Computed values

| compound | symmetry | system | method | result |
|---|---|---|---|---|
| rhombohedral BiFeO<sub>3</sub> | R3c | +6.75% shear strain between [1-100] and [0001] | r2SCAN | calculated bandgap energy 1.87 eV |
| V<sub>2</sub>Cr<sub>4</sub>C<sub>3</sub>N<sub>3</sub> | P3m1 | - | HSE06 | electronic density of states near the Fermi level (within about 0.4 eV) 0.213 states/eV per atom |